Calculated properties

Q: What does MACE-MPA-0+D3(BJ) (machine-learned potential) give for rhombohedral ordered InSe₀.₇₅S₀.₂₅ (R3m, no. 160) (-0.5% [112̄0] uniaxial strain)?
A: The lowest optical phonon at the zone centre (negative if imaginary) is 17.06 cm⁻¹.